Computed values

Q: What does evGW0@PBEsol give for K₄BiSb₃S₄Se₄ (#8)?
A: The computed energy gap is 1.47 eV.

Q: What does GW (G0W0@r2SCAN) give for Mg₄MoW₃N₈ (#44)?
A: The computed energy gap is 1.35 eV.

Q: What does r2SCAN meta-GGA give for AgAu₃Sb₄Te₄ (#8)?
A: The computed energy gap is 0.00 eV.

Q: What does HSE06 hybrid DFT give for the (0001) surface of Fr3As (P63/mmc) (17.0 Å film)?
A: The computed energy gap is 0.00 eV.

Q: What does HSE06 hybrid DFT give for the (112̄0) surface of NiAs-type cobalt monoantimonide (#194) (3.8 Å slab)?
A: The computed energy gap is 0.00 eV.

Q: What does HSE06 hybrid DFT give for Co2Sb2TeS (P21) (remark: doubtful)?
A: The computed energy gap is 0.24 eV.

Task: estimate the DFT (PBEsol) result for the (010) surface of PbSnSSe (Cm) (18.8 Å film).
Answer: computed energy gap 0.41 eV

Q: What does rev-vdW-DF2 give for a two-dimensional crystal of La₂SeF₂Cl₂ (#166) (2L)?
A: The computed energy gap is 2.70 eV.

Q: What does HSE06 hybrid DFT give for the (001) surface of La2GaTe (Cmcm) (8.7 Å film)?
A: The computed energy gap is 0.00 eV.

Task: estimate the mBEEF result for CaTa₂Ru₃ (#123).
Answer: computed energy gap 0.00 eV

Task: estimate the HSE12 result for the (100) surface of La₄InTe₃ (#139) (12.8 Å slab).
Answer: computed energy gap 0.00 eV

Q: What does r2SCAN meta-GGA give for the (100) surface of VPt₇ (#139) (9.7 Å slab)?
A: The computed energy gap is 0.00 eV.